Compound  Symmetry  System  Functional  Remark  Work function [eV]
Ni2Fe5(100)  C2/m  film 4.1 angstroms in thickness  PBEsol  -  4.74
δ′-Ti2N(001)  -  film 6.6 angstroms in thickness  r2SCAN  -  3.59
Zn2As3I(001)  C2/c  film 7.7 angstroms in thickness  PBE  -  4.70
MoSnW2S6Se2  -  2D sheet  LDA  doubtful  5.81